r2SCAN+rVV10 gives intermetallic V11Fe in Immm a density of states within about 0.4 eV of the Fermi level of 1.313 states/eV per atom.

rigid-ion Morse (force field) predicts that the magnesium zinc oxide MgZn4O5 in Immm (biaxial ε_∥ = +2%, (001) plane) has a volume of 9 Å³ per atom.